Computed values

InP(100)-(2×2), ending in P dimers with one H each, etch step *In + *PH2 + HF(g) → *In-F + PH3(g) (HF turning PH2 into PH3; once the site has reacted with 1 HF), surface area of 1.39 nm² per cell; HSE06-D3(BJ)//r2SCAN+rVV10 (remark: not checked against measurements); adsorption energy of the unreacted molecule (negative = exothermic): -0.50 eV
gas-phase reaction BaI2 → BaI + I; CCSD(T)//PBE0-D3(BJ) (remark: not checked against measurements); bond dissociation enthalpy at 298 K: 354.8 kJ mol⁻¹
rutile MgF2, P(i) defect; DD-RSH-CAM (remark: a lower state may be missing; this method missed its lab check on levels); zero-phonon line for hole capture in charge state +2: 7.55 eV; structural relaxation energy after a defect of charge +2 captures a hole: 3.59 eV; average phonon energy for hole capture in charge state +2: 50 meV; Huang–Rhys factor S (lower bound, hole capture, q = +2): 72.0; ΔEb (classical, nonradiative hole capture, q = +2): 1.09 eV; PL peak position for radiative hole capture by the +2 charge state: 3.96 eV
adsorbed SiH3SiH2SiH2 on Si-terminated C54-TiSi2(111); RPBE//rev-vdW-DF2 (remark: the same calculation in rev-vdW-DF2 missed its lab check); formation energy with SiH4(g) and H2(g) as reference states: 0.43 eV